First-principles data

We ran LAK on r2SCAN geometries on an O atom (bonded to 1 In and 3 Ga; to 3 Ga without the defect; 2.55 Å from the defect) at an O vacancy holding two H (charge 0; as two H on metals; the missing O was bonded to 1 In and 2 Ga; nearest metals Ga at 2.0 Å, In at 2.0 Å, Ga at 2.4 Å, Ga at 3.0 Å and Ga at 3.2 Å) in amorphous In-Ga oxide (In:Ga = 1:5) (remark: such values missed their lab check; a learned potential made the glass) and found that its C_Q(¹⁷O) is 1.74 MHz.
We ran HSE06 on r2SCAN geometries on an O atom (bonded to 3 Ga; 3.29 Å from the defect) at an O vacancy with one H 3.6 Å away (charge -1; as H on metal; the missing O was bonded to 2 In and 1 Zn; the metals nearest to the vacant site are Zn at 1.4 Å, Ga at 1.5 Å, In at 2.4 Å, Zn at 2.9 Å and Zn at 3.5 Å) in amorphous InGaZnO₄ generated with a cooling rate of 3 K/ps (remark: such values missed their lab check; a learned potential made the glass; metals trap two of the electrons, and in HSE06 such forms are almost never as stable as charge +1) and found that its C_Q(¹⁷O) is 5.21 MHz.